Calculations on a free-standing (110) film of 4 cation layers cut from rutile (P42/mnm) GeO2 (2×1 cell, with 1 × (3 O replaced by 2 N) on each face per 36 Å² cell) with r2SCAN+rVV10 (remark: not checked against measurements; the k-mesh can miss a band edge) yield an electron affinity (from the bulk band edge, mean of both faces) of 5.71 eV.
Calculations on an unsupported 3-cation-layer (111) slab cleaved from ferroelectric o-HfO<sub>2</sub> (Pca21) (polar axis c, with 4 × (O replaced by 2 F) on each face per 45 Å² cell) with HSE06 on r2SCAN+rVV10 geometries (remark: not checked against measurements; it may have no barrier to the lower form; only metastable; the k-mesh can miss a band edge) yield an electron affinity (from the bulk band edge, polarization's positive face) of 4.10 eV and an electron affinity (from the bulk band edge, polarization's negative face) of 4.81 eV.
With r2SCAN+rVV10, we obtain for an antipolar Pbca Hf<sub>0.5</sub>Zr<sub>0.5</sub>O<sub>2</sub> (100) slab in vacuum (6 cation layers) (indexed on a 10.0 × 5.2 × 5.1 Å cell, Hf and Zr in alternate planes, with 1 × (3 O replaced by 2 N) on each face per 27 Å² cell) (remark: not checked against measurements; the k-mesh can miss a band edge) an electron affinity (from the bulk band edge, face with the higher vacuum level) of 3.02 eV and an electron affinity (from the bulk band edge, face with the lower vacuum level) of 1.68 eV.
With one-shot HSE06 on r2SCAN+rVV10 orbitals and geometries, we obtain for a freestanding anatase (I41/amd) TiO<sub>2</sub> (110) slab with 12 cation layers (with 3 H2O taken up on each face per 25 Å² cell) (remark: not checked against measurements; some molecules are loosely bound and turn easily; sensitive to the arrangement of H; one-shot gaps come out too wide in this compound; the k-mesh can miss a band edge) an electron affinity (from the bulk band edge, face with the higher vacuum level) of 2.81 eV and an electron affinity (from the bulk band edge, face with the lower vacuum level) of 2.76 eV.
With one-shot HSE06 on r2SCAN+rVV10 orbitals and geometries, we obtain for a freestanding anatase (I41/amd) TiO<sub>2</sub> (101) slab with 6 cation layers (2×1 cell, bare, doped with 1 Y for Ti and 1 interstitial H per 39 Å² cell, dopants in the second cation layer) (remark: not checked against measurements; one-shot gaps come out too wide in this compound; the k-mesh can miss a band edge) an electron affinity (face near the dopants) of 3.99 eV, an electron affinity (far face) of 4.22 eV and a calculated band gap (counting any surface states) of 4.16 eV.
With r2SCAN+rVV10, we obtain for an isolated slab with 8 metal-atom layers built from bulk P42/nmc ZrO<sub>2</sub> in the (100) orientation (indexed on a 3.6 × 3.6 × 5.2 Å cell, 2×1 cell, bare) (remark: not checked against measurements; it may have no barrier to the lower form; only metastable; the k-mesh can miss a band edge) an electron affinity (from the bulk band edge, face with the higher vacuum level) of 3.77 eV and an electron affinity (from the bulk band edge, face with the lower vacuum level) of 2.43 eV.
Calculations on an unsupported 5-cation-layer slab model of the (111) surface of cubic fluorite CeO<sub>2</sub> (Fm-3m) (with 3 NH3 taken up on each face per 51 Å² cell) with one-shot HSE06 on r2SCAN+rVV10 orbitals and geometries (remark: not checked against measurements; some molecules are loosely bound and turn easily; sensitive to the arrangement of H; one-shot gaps come out too wide in this compound; the k-mesh can miss a band edge) yield an electron affinity (from the bulk band edge, mean of both faces) of 1.33 eV.
Calculations on a freestanding AlN thin film with (0001) orientation and 2 cation layers derived from the wurtzite structure (P63mc) (2×2 cell, with 3 × (OH⁻ added on the positive face and H⁺ added on the negative face) per 33 Å² cell) with r2SCAN+rVV10 (remark: not checked against measurements; it may have no barrier to the lower form; sensitive to the arrangement of H; only metastable; the k-mesh can miss a band edge) yield an electron affinity (from the bulk band edge, polarization's positive face) of 2.05 eV and an electron affinity (from the bulk band edge, polarization's negative face) of -0.07 eV.